Compound & Space group & Case & Theory & Result \\
\hline
TaTiW$_2$(010) slab & Imm2 & 9.0 Å thick film & WC & electronic density of states near the Fermi level (within about 0.2 eV) 1.035 states/eV per atom \\
chalcopyrite AgAlSe2 & I-42d & Lu substituting for Ag, 1 in 8 & r²SCAN & a 6.039 Å; lattice parameter c 11.05 Å; ⟨d$_{NN}$⟩ (dopant site, 4-fold coordination) 2.699 Å; relative change in volume per atom 2.307 % \\
ordered Ta$_{0.75}$Nb$_{0.25}$Ir$_2$ & P1 & - & PET-OMat-S (machine-learned potential) & formation energy per atom -0.59 eV per atom \\
HfNiPtZn & I$\bar{4}$m2 & Sc-on-Hf substitution, 1 out of 8 & HSE & substitutional energy -0.35 eV \\